When scheelite-type BaWO<sub>4</sub> is calculated with LDA, the average volume per atom is 15.8 Å³ per atom.
We ran LDA on Sr<sub>3</sub>NF<sub>3</sub> (Pm-3m) and found that its average volume per atom is 18.3 Å³ per atom.
We ran HSE06 on AgCuAl (P-3m1) and found that its N(E) within ~0.2 eV of E<sub>F</sub> is 0.169 states/eV per atom.
We ran SevenNet-l3i5 (machine-learned potential) on LaMoN<sub>3</sub> (Cmcm) and found that its formation energy from the elements is -0.92 eV per atom.
When ZrMn<sub>2</sub>O<sub>6</sub> (P-31m) (pressure: 7.5 GPa) is calculated with PBEsol (remark: not the ground state), the average volume per atom is 9.9 Å³ per atom.
We ran r2SCAN on Ga<sub>2</sub>Sc<sub>3</sub>N<sub>5</sub> (R3m) and found that its a-axis lattice constant is 3.340 Å, its lattice constant c is 41.08 Å, its ρ is 4.323 g/cm3 and its average nearest-neighbour interatomic distance is 2.010 Å.
When LiY<sub>2</sub>O<sub>3</sub>H (Immm) is calculated with PBEsol, the harmonic mean of the directional hole effective masses is 0.760 m_e, the Voigt–Reuss–Hill shear modulus is 108.7 GPa, the E<sub>VRH</sub> is 264.6 GPa, the Poisson's ratio (Voigt–Reuss–Hill average) is 0.217 and the polycrystalline longitudinal elastic wave velocity v<sub>l</sub> is 7.409 km/s.
When Al<sub>2</sub>WO<sub>6</sub> (P-31m) (biaxial ε<sub>∥</sub> = -1.2%, (0001) plane) is calculated with r2SCAN+D3(BJ)-ATM, the static relative permittivity is 22.1.
When LaCoAs (I41md) (on the lattice of LaRhAs) is calculated with r2SCAN, the magnetic moment is 0.34 Bohr magnetons per atom.
We ran r2SCAN+D3(BJ)-ATM on Cu<sub>2</sub>CdSiS<sub>2</sub>Te<sub>2</sub> (C2) ([001] axis strained uniaxially by +2%) and found that its E<sub>strained</sub> − E<sub>unstrained</sub> is 1.400 meV per atom and its uniaxial stress σ (positive in tension) is 0.998 GPa.
We ran HSE06 on PbZnSn2Sb4 (I-4) (at 4.5 GPa) and found that its N(E) within ~0.2 eV of E<sub>F</sub> is 0.342 states/eV per atom.
We ran PET-OMat-S (machine-learned potential) on MnZn<sub>5</sub> (Cmmm) and found that its lowest Γ-point phonon frequency excluding acoustic modes (imaginary reported as negative) is 105.8 1/cm.